Calculated properties

Si(001)-(2×1)-H surface, reaction Si(SiH3)4(g) + H* → Si(SiH3)3* + SiH4(g) (exchange with a surface group; the two bonds swap partners) at a surface Ge atom next to Ge, A = 2.36 nm² per surface cell / r2SCAN+rVV10 / d(Si-Ge) of the new bond, product: 2.40 Å